* RbCu2Si (space group R-3m, rhombohedral): DFT-r2SCAN ΔEf -0.06 eV per atom
* TaIr (space group P4/mmm, tetragonal): DFT-r2SCAN ΔEf -0.65 eV per atom
* AlCl3 (space group C2/m, monoclinic): rev-vdW-DF2 ΔEf -1.72 eV per atom; vs experiment: formation enthalpy = -704 kJ/mol (monoclinic, 298.15 K)
* V12P7 (space group P-6, hexagonal): DFT-r2SCAN ΔEf -0.92 eV per atom